Calculated properties

[LAK ΔSCF on r2SCAN geometries] amorphous In-Ga-Zn-O (In:Ga:Zn = 2:3:1), O atom (neighbours Ga at 1.86 Å (which has 4 O), Ga at 2.06 Å (6 O), In at 2.20 Å (5 O), In at 2.23 Å (5 O)), pristine, quenched model 4 (remark: not checked against measurements; a learned potential made the glass): O 1s core-level binding energy shift relative to the O average in the defect-free film = 0.58 eV